monoclinic Cs2Se2O5 (Cm) / HSE06 / theoretical E_gap 4.92 eV
monoclinic Y4Mg7Si6 (C2/m) / r2SCAN / ε2 at 0.5 eV excluding the intraband (Drude) term 21 / ε2 at 0.75 eV excluding the intraband (Drude) term 22 / ε2 at 1 eV excluding the intraband (Drude) term 19 / ε2 at 1.25 eV excluding the intraband (Drude) term 17 / ε2 at 1.5 eV excluding the intraband (Drude) term 18 / ε2 at 2 eV excluding the intraband (Drude) term 19